Computed values

| Formula | Symmetry | System | Method | Calculated minimum vertical band gap [eV] | experiment |
|---|---|---|---|---|---|
| lonsdaleite (carbon) | - | under an applied pressure of 8 GPa | PBE0@PBE | 7.018 | C (diamond, Fd-3m) at ambient pressure: smallest direct gap = 7.3 eV (Γ25'v to Γ15c) |
| cubic caesium lead bromide | Pm-3m, #221 | -0.8% uniaxial strain parallel to [111] | PBE0 | 2.963 | - |